Ga<sub>3</sub>Pd<sub>2</sub>RhLa<sub>3</sub> [P-62m] by PET-OMAD-S (machine-learned potential) (remark: without LO-TO splitting) → highest Γ-point phonon frequency 185 cm^-1
Zr<sub>2</sub>TaSe<sub>4</sub>Te<sub>2</sub> [P3m1] by SCAN+rVV10 → heat of formation -1.00 eV per atom
Pt5Ag3 [Amm2] by r2SCAN+D3(BJ)-ATM (remark: doubtful: it includes the strain energy of another functional's geometry) → heat of formation -0.04 eV per atom
HgN<sub>2</sub> [C2/m] by GGA-PBEsol → theoretical band gap 0.77 eV
InTi<sub>2</sub>Ge [P4/mmm] by GGA-PBEsol → elastic-constant Debye temperature T<sub>D</sub> 306.1 K
Ir<sub>2</sub>Y<sub>7</sub>Te<sub>2</sub> [Imm2], +1.5% biaxial strain parallel to (010) by MGGAC → mean density of states in a window of roughly ±0.4 eV centred on E<sub>F</sub> 0.668 states/eV per atom
Cu<sub>2</sub>Ni<sub>5</sub>V [I4/mmm] by rMS-RPBEl (remark: doubtful: it includes the strain energy of another functional's geometry) → heat of formation -0.11 eV per atom
CrS<sub>2</sub> [R3m] by HSE06 hybrid DFT → theoretical band gap 1.03 eV